formula, case, functional, remark, work function φ [eV]
Se4SnZr, "two-dimensional (2D) nanosheet, in-plane uniaxial ε = +0.5%, ⊥ shortest lattice translation", DFT-PBEsol, -, 5.83
ZrTiSe3Te, sheet, DFT-PBE, doubtful, 4.97
Se6Sn2Ti, two-dimensional (2D) nanosheet, DFT-PBE, -, 5.68
Se2Ti, "two-dimensional (2D) nanosheet, under an in-plane biaxial strain of -2%", DFT (r2SCAN), -, 5.42